Computed values

1. BeAl14SiC12 (space group Cm): SCAN total magnetic moment per atom 0.00 μ_B/atom
2. Ir₂RuZn₉ (space group I4/mmm, #139): r2SCAN meta-GGA crystal density 10.99 g cm⁻³, formation energy with respect to competing phases 6 meV per atom, cohesion energy 3.05 eV atom⁻¹, N(EF) 0.32 per eV per atom
3. Ba₂BeF₂S₂ (space group Ibam, #72): r2SCAN+rVV10 mean atomic volume 20.6 A^3/atom
4. CuMnO₆Te (space group C2, #5): r2SCAN+U mean atomic volume 10.7 A^3/atom
5. Ag₂Mg (0001) (space group P3̄m1, #164): r2SCAN meta-GGA WF 4.21 eV
6. BrC₅Ga₂Sc₃Zr₅ (space group R3m, #160): a learned potential, on slabs that it relaxed and DFT didn't Wulff area fraction of the main facet family from slabs relaxed with a machine-learning potential but not with DFT 61 %, Wulff shape elongation (MLIP-relaxed slabs, no DFT relaxation) 1, sphericity of the equilibrium crystal shape from slabs relaxed with a machine-learning potential rather than DFT 0.70
7. GaLiO₁₃Sn₂Ta₂Zr (space group P2₁, #4), H interstitial: the study of a defect (r2SCAN, against HSE06's band edges) defect formation energy E_f (EF at midgap, most favorable chemical potentials) -0.22 eV
8. La₂O₅Th (space group R3̄m, #166): r2SCAN meta-GGA computed E_gap 4.45 eV
9. AsGa₃Ta₂ (space group Amm2, #38): r2SCAN meta-GGA crystal density 11.04 g cm⁻³, formation energy with respect to competing phases 107 meV per atom, cohesion energy 4.81 eV atom⁻¹, N(EF) 0.14 per eV per atom
10. Al₂LaO₆Y (space group Pmc2₁, #26): r2SCAN meta-GGA E_f -3.60 eV atom⁻¹
11. Co₅Ir₉Mn₂ (0001) (space group P6̄m2, #187), slab: large: RPBE energy of nitrogen adsorption with the revised Perdew–Burke–Ernzerhof (RPBE) functional -0.43 eV, energy of oxygen adsorption with the revised Perdew–Burke–Ernzerhof (RPBE) functional 0.53 eV, difference in energy of adsorption (N minus O) at the GGA-RPBE level -0.96 eV
12. Fe₃Mn₂Sb₄ (space group P4₂/m, #84): DFT (PBEsol) bulk modulus K 79 GPa
13. As₄Au₃₀NiP₂₈Tl₁₆Zn (space group Pm, #6): r2SCAN meta-GGA computed E_gap 0.00 eV
14. SrSi2S5 (space group R-3c): HSE06 hybrid DFT computed E_gap 3.79 eV
15. Fe₆Ta₇ (101̄1) (space group R3̄m, #166): r2SCAN meta-GGA surface energy per unit area 2.91 J m⁻²
16. Sb2Se3 (space group Pnma): HSE06+D3 computed Eg (direct) 1.36 eV, computed Eg^SOC 1.23 eV, crystal density 6.22 g cm⁻³, formation energy with respect to competing phases -53 meV per atom; vs expt.: smallest direct gap 1.22 eV, band gap 1.15 eV, density 5.81 g/cm³ (300 K)
17. As₂Mg₄O (space group I4/mmm, #139): r2SCAN+rVV10 mean atomic volume 16.3 A^3/atom
18. SrSn3F12 (space group P21): r2SCAN meta-GGA crystal density 4.28 g cm⁻³, formation energy with respect to competing phases 11 meV per atom, cohesion energy 4.34 eV atom⁻¹
19. Ge₂Mo₄Y (110) (space group Pnnm, #58): PET-MAD, on structures that it relaxed and DFT didn't (remark: on the Mo side of (110), next to Mo) energy barrier for N₂(ads) dissociation from a machine learning force field (MLFF), with structures optimised by the same model 0.63 eV, transition-state energy for N₂ dissociation (MLIP energies and geometries) -0.52 eV, N₂ dissociation final-state energy EFS (adjacent fragments, ML potential energies and geometries) -1.33 eV
20. YPd2 (space group Fd-3m): r2SCAN meta-GGA rigidity modulus 45 GPa, Young's modulus 120 GPa
21. AgCu₃O₄ (space group Pmmm, #47): r2SCAN meta-GGA crystal density 6.35 g cm⁻³, formation energy with respect to competing phases 30 meV per atom, cohesion energy 3.85 eV atom⁻¹, N(EF) 0.35 per eV per atom
22. CsCl-type InRh (221) (space group Pm3̄m, #221): r2SCAN+rVV10 surface energy per unit area 1.73 J m⁻²
23. Be₂MgN₂ (space group P6₃/mmc, #194): r2SCAN meta-GGA total magnetic moment per atom 0.00 μ_B/atom
24. GeH₆C₂P₂O₆ (space group P6₃, #173): r2SCAN+rVV10 rigidity modulus 13 GPa, Young's modulus 32 GPa